diffusion of the N vacancy along the Σ17 (410)[001] symmetric tilt grain boundary in rock-salt TiN
functional: r²SCAN
remark: not checked against measurements
defect segregation energy with respect to bulk TiN (negative = bound): 0.09 eV